crystal; system; functional; remark; result
reaction cyclo[C(CH2CH3)CH2CHCHCHCH]* → PhEt* + H* on Mo(111); PhEt: ethylbenzene; r2SCAN+rVV10//rev-vdW-DF2; the same calculation in rev-vdW-DF2 missed its lab check; barrier height from the adsorbed reactant to the transition state 0.25 eV
surface decomposition of Ir(CH₂CHCCH₂)* to Ir* + CH₂CHCCH₂* over Ir(211); -; rev-vdW-DF2; "this method missed its lab check; the saddle is mainly another motion than the bond's breaking"; barrier height from the adsorbed reactant to the transition state 0.99 eV
Al(CH₃)₃F* dissociation to Al(CH₃)₃* + F* at the (0001) surface of ruthenium; -; r2SCAN+rVV10//rev-vdW-DF2; "the same calculation in rev-vdW-DF2 missed its lab check; a bond is so stretched that an adsorbate may be little more than its pieces; a pose with a barely broken bond is lower; only an estimate, as no saddle converged; the top lies below the separated reactants or products"; barrier height from the adsorbed reactant to the transition state 1.26 eV
CHCHO* dissociation to C₂H₂* + O* at the (111) surface of platinum; -; rev-vdW-DF2; this method missed its lab check; barrier height from the adsorbed reactant to the transition state 1.71 eV
reaction cyclo[CCCHCHCH]* → CHCHCCCH* on Co/Si-terminated CoSi(100) precovered with 16.2 Si per nm²; slab cell with a surface area of 1.17 nm²; optB88-vdW//rev-vdW-DF2; "the same calculation in rev-vdW-DF2 missed its lab check on clean surfaces' barriers; the surface itself rearranges; the layer rearranges into a lower form than its reference; the barrier may be far too high, as the path may not begin at the reactant's lowest pose; the layer is metastable"; barrier height from the adsorbed reactant to the transition state 2.82 eV
the reaction Rh(C2H4)2(Cp)* → Rh(cyclo[CCHCHCHCH])(C2H4)2* + H* on Rh(211); -; optB88-vdW//rev-vdW-DF2; "the same calculation in rev-vdW-DF2 missed its lab check; the barrier may be far too high, as the path may not begin at the reactant's lowest pose; only an estimate, as no saddle converged"; "barrier height from the adsorbed reactant to the transition state 0.55 eV; apparent activation energy relative to the gas-phase reactant -2.35 eV"
Cl transfer from adsorbed Al(CH₃CH(CH₂)CH₃)Cl to the Al-terminated γ-TiAl(110) surface leaving adsorbed Al(CH₃CH(CH₂)CH₃); -; rev-vdW-DF2; this method missed its lab check; barrier height from the adsorbed reactant to the transition state 0.16 eV
scission of surface-bound CHC into surface-bound CH and a carbon adatom on the Si termination of Mo₃Si(110); -; optB88-vdW//rev-vdW-DF2; the same calculation in rev-vdW-DF2 missed its lab check; barrier height from the adsorbed reactant to the transition state 1.59 eV
reaction Si2* → 2 Si* on Si-terminated NiSi2(111); -; optB88-vdW//rev-vdW-DF2; "the same calculation in rev-vdW-DF2 missed its lab check; an adsorbate's atoms are at most weakly bonded to each other"; barrier height from the adsorbed reactant to the transition state 0.03 eV
elementary step cyclo[CH(SiCl₃)CHCHCHCH]* → cyclo[CH(SiCl₂)CHCHCHCH]* + Cl* on the Co/Si-terminated CoSi₂(110) surface; -; optB88-vdW//rev-vdW-DF2; the same calculation in rev-vdW-DF2 missed its lab check; "barrier height from the adsorbed reactant to the transition state 0.86 eV; apparent activation energy relative to the gas-phase reactant -0.70 eV"
surface reaction Al(N(CH₃)₂)(CH₃)(ads) → Al(CH₃)(ads) + N(CH₃)₂(ads) on the Al termination of Al₃Ti(110); -; r2SCAN+rVV10//rev-vdW-DF2; the same calculation in rev-vdW-DF2 missed its lab check; barrier height from the adsorbed reactant to the transition state 0.85 eV
CH₃NCH₂(ads) → CH₃NCH(ads) + H(ads) on Al-terminated RuAl(100); -; r2SCAN+rVV10//rev-vdW-DF2; the same calculation in rev-vdW-DF2 missed its lab check; "barrier height from the adsorbed reactant to the transition state 0.56 eV; apparent activation energy relative to the gas-phase reactant -1.00 eV"